DFT results

According to r2SCAN+rVV10, a neutral P atom on N's site in AlN(0001) covered with H (three-quarter H coverage of the outermost atoms, 1.00 nm² cell) (remark: this method missed its lab check) has a segregation energy from the sixth atomic layer to the fourth atomic layer (negative if favourable) of -0.53 eV.